Calculated properties

Task: estimate the r2SCAN+U result for triclinic Cu1 Mn1 O8 P2 [P1, no. 1].
Answer: volume 11 Å³/atom